Calculated properties

At the PBEsol on HSE06 geometries level, a defect pair of a lithium dopant on a gallium site and a germanium dopant on a gallium site in wurtzite GaN (P63mc, hexagonal) (charge 0, spin 1/2, about Cs symmetry, nucleus: Ga with 4 N at 1.93 to 1.96 Å, 1.94 Å from the atom with the most spin, mean of 2 alike) shows a ⁶⁹Ga quadrupolar coupling constant C_Q of 13.6 MHz and a Voronoi spin population of the atom of -0.002 electrons.